Calculated properties

compound & symmetry & system & method & remark & isotropic ⁸⁹Y hyperfine coupling a [MHz] & axial ⁸⁹Y hyperfine coupling b (A∥ = a + 2b) [MHz] \\
\hline
cubic Y₂O₃ & #206 & Y vacancy defect, charge 0, spin 1/2, on the Y site with 6 O at a mean 2.28 Å, about C2 symmetry, nucleus: Y with 6 O at 2.23 to 2.35 Å, 5.02 Å from the atom with the most spin, mean of 2 alike & DD-PBE0 on HSE06 geometries & the isotropic part lacks core polarization & -0.75 & -0.16 \\